At the r2SCAN on r2SCAN+rVV10 geometries level, a surface Hf atom (bonded to 6 O, and to F of the adsorbate; 1.8 Å below the adsorbate-free surface's top heavy atom) beside intact adsorbed XeF2 on hydroxylated monoclinic HfO2(-111), with 2.3 terminal OH and 2.3 bridging OH per nm² (coverage 0.76 per nm²) (remark: at best metastable, as a reacted form is lower) shows a net Bader charge of the hafnium atom in the ground state of 2.67 e and a Hf Bader charge (core-hole state, incl. hole charge) of 2.82 e.